Simulation summary

We ran HISS on Hf4C3S (space group R-3m) and found that its average DOS within approximately ±0.4 eV of the Fermi level is 0.276 states/eV per atom.
We ran HSEsol on a neutral vacancy on the Pd sublattice (site 2 of 5) in tetragonal Pd₁₄TiZr (space group P4/mmm) (32-site supercell) and found that its average DOS within approximately ±0.4 eV of the Fermi level is 0.639 states/eV per atom.
When the (010) surface of Pb4SnSe4Te (space group Cm) (8.7 Å film) is calculated with LDA, the ionization potential is 4.77 eV.
We ran HSE06 on Y2ZrN3 (space group P-3m1) and found that its average DOS within approximately ±0.2 eV of the Fermi level is 0.160 states/eV per atom.
We ran HSE06 on a neutral Mo-on-Co antisite in MoCoNi2Si5 (space group I-4m2) (45-atom cell) and found that its average DOS within approximately ±0.4 eV of the Fermi level is 0.262 states/eV per atom.
We ran PBEsol on tetragonal Ga₂Sr₃O₆(101) (space group I4/mmm) (7.6 Å slab) and found that its surface formation energy is 0.85 J m-2.
When tetragonal Ru₂YbGe₂(100) (space group I4/mmm) (4.2 Å slab) is calculated with MACE-MPA-0 (machine-learned potential), the surface formation energy is 1.54 J m-2.
When Ta11TiAl3C9 (space group Cm) (middle pair) is calculated with PET-OMAD-S (machine-learned potential), the E(pair) − E(isolated defects) is 0.227 eV.